Calculated properties

formula	space group	case	experiment	method	remark	result
RbCd4As3	R-3m	neutral Cd-on-As antisite (8-fold site), 32-atom cell	-	WC	-	average DOS within approximately ±0.4 eV of the Fermi level 0.137 states/eV per atom
chalcopyrite cadmium silicon arsenide	-	(110) face, 4.2 Å film	-	PBEsol	doubtful: it includes the strain energy of another functional's geometry	surface energy 0.55 J m-2
trigonal Mg3SSeTe	P3m1	(11-20) face, 6.4 Å film	-	HSE06@PBE	-	ionization potential 6.13 eV
rhombohedral Sn3S5Se	R3	-	-	PBE	-	hole effective mass mh* harmonically averaged over directions 0.746 mₑ
Zn2SSe	R3m	(11-20) surface, 5.8 Å film	-	LDA	-	conduction band minimum below the vacuum level 3.61 eV
KTlO	C2/m	-	-	PBEsol	-	ε∞ (isotropic average) 5.183; polarization-averaged long-wavelength refractive index 2.277
rhombohedral SnSi6C7	R3m	-	-	PET-OMat-S (machine-learned potential)	-	bulk modulus B 186 GPa
Ta2NbCN2	Amm2	(010) surface, 18.5 Å film	-	PBEsol	doubtful: it includes the strain energy of another functional's geometry	surface energy 3.56 J m-2
Cu	Fm-3m	(111) surface, 16.8 Å film	Cu (Fm-3m): mean surface energy 1.67 J/m² (solid-vapour, used for boundary data at 1065 C)	PW91	doubtful: it includes the strain energy of another functional's geometry	surface energy 1.23 J m-2
silver	-	(111) face, 9.4 Å film	work function 4.5 eV (single crystal, (111) face, 298 K, UPS secondary electron cutoff)	PBEsol	-	E_vac − EF 4.54 eV
orthorhombic ordered W0.5Mo0.5S2	Pmma	ultrathin sheet, 1 layer	-	PBE0@PBE	-	ionization potential 6.39 eV
InGaSb2	P3m1	(11-20) surface, 4.5 Å film	-	PBE	-	average nearest-neighbour interatomic distance 2.688 Å; slab thickness between the outermost nuclei 3.055 Å; separation of the closest pair of atoms 2.643 Å
tetragonal ordered Ta0.5Nb0.5Ru	P4/mmm	(110) face, 4.3 Å film	-	r2SCAN	-	average nearest-neighbour interatomic distance 2.617 Å; slab thickness between the outermost nuclei 2.177 Å; separation of the closest pair of atoms 2.606 Å
orthorhombic TiRuSi	Pnma	(001) face, 10.9 Å film	-	r2SCAN	-	average DOS within approximately ±0.2 eV of the Fermi level 0.820 states/eV per atom
AuPS4	I-4	(100) surface, 9.8 Å film	-	PBE	-	surface energy -0.26 J m-2
tetragonal PtNiGeSi	P4mm	-	-	MACE-MPA-0 (machine-learned potential)	-	E_form -0.36 eV atom⁻¹